Simulation summary

| Formula | System | Theory | Remark | Result |
|---|---|---|---|---|
| dried amorphous SiO2 substrate with exposed, strained silicon sites and 1.4 × 10¹⁴ free OH groups per cm² | Si atom (in SiH3; bonded to 3 H, and to O of the surface) of reacted SiH4 (split into SiH3 (on O) and H (on Si)), coverage 0.69 per nm² | r2SCAN ΔSCF on r2SCAN+rVV10 geometries | not checked against measurements; one small patch, and a learned potential made the glass; the surface is metastable, as it has a lower form; other products may be lower | Si 2p3/2 core-level shift with respect to Si bound to 4 H atoms in gaseous SiH4 0.61 eV; Si 2p3/2 CLS in the initial-state approximation, relative to Si bonded to 4 H in an isolated SiH4 molecule 1.47 eV; Si 2p3/2 final-state shift (screening part only) vs. Si bonded to 4 H in SiH4(g) -0.86 eV |
| bare W(110) | Si atom (in Cl2Si; bonded to 2 Cl, and to 4 W of the surface) of reacted Si2Cl6 (split into ClSi (on W), Cl2Si (on W) and 3 × Cl (on W)), coverage 0.88 per nm² | r2SCAN ΔSCF on r2SCAN+rVV10 geometries | not checked against measurements; other products may be lower | ΔBE(Si 2p3/2) vs. Si bonded to 3 Cl and Si in Si2Cl6(g) after adding Φ of the adsorbate-free surface -4.11 eV; initial-state component of the Si 2p3/2 binding-energy shift with respect to Si bonded to 3 Cl and another Si in the free Si2Cl6 molecule (vacuum-referenced by adding the adsorbate-free surface's work function) -1.18 eV; final-state contribution to the Si 2p3/2 core-level shift relative to Si bonded to 3 Cl and Si in gas-phase Si2Cl6 after adding the work function of the adsorbate-free surface -2.93 eV |
| OH-terminated m-HfO2(-111) (terminal OH: 2.3 nm⁻², bridging OH: 2.3 nm⁻²) | Si atom (in C8H11O2Si; bonded to 2 O and C, and to 2 O of the surface) of the adsorbed product of the step O-H* + SiPh(OMe)3 → O-SiPh(OMe)2* + MeOH, coverage 0.76 per nm² | PBEsol ΔSCF on r2SCAN+rVV10 geometries | not checked against measurements; the product may have lower forms | core-level Si 2p3/2 binding-energy shift (relative to Si bonded to 3 O and C in gaseous SiPh(OMe)3) -0.46 eV |
| a-InGaZnO4 with OH coverage of 6.9 nm⁻² | Si atom (in ClHSi; bonded to H and Cl, and to 2 O of the surface) of the adsorbed product of the step O-H* + O-SiHCl2* → (O)2SiHCl* + HCl (earlier: SiHCl3 binds at O-H and loses Cl as HCl), coverage 0.86 per nm² | HSE06 ΔSCF on r2SCAN+rVV10 geometries | not checked against measurements; one small patch, and a learned potential made the glass; the surface is metastable, as it has a lower form; the product may have lower forms | ΔE_b(Si 2p3/2) relative to the Si site with bonds to H and 3 Cl in an isolated SiHCl3 molecule -2.65 eV |